B3LYP-D4/C-PCM with 12 explicit outer waters predicts that the monoanion [Cu(C4H2O4)(H2O)3]⁻ in water solution (tetrahedral, singlet, ligand bound by 1 carboxyl O; ligand, in any protonation state: maleate) has a ⟨r(Cu–O_carboxyl)⟩ of 2.028 angstrom, an average Cu–O distance to the coordinated water molecules of 2.193 angstrom, a number of hydrogen bonds accepted from the solute by outer-shell water molecules of 3 and a number of H-bonds accepted from outer-shell waters of 11.